First-principles data

GGA-PBEsol predicts that a substitutional sulfur impurity at the oxygen site (S_O) in a sheet of GeO (1 out of 16) (remark: doubtful) has a valence band maximum below the vacuum level of 5.59 eV.
vdW-DF3-opt2 predicts that a (10-10) slab of MgZn2F6 (P-31m, no. 162) (13.3 Å slab) has a valence band maximum below the vacuum level of 8.11 eV.
HSE predicts that a (100) slab of GaAl4P2As3 (Imm2, no. 44) (5.9 Å slab) has a valence band maximum below the vacuum level of 5.86 eV.
HSE gives a (001) slab of K2IrBr6 (C2/m, no. 12) (5.9 Å slab) a valence band maximum below the vacuum level of 6.74 eV.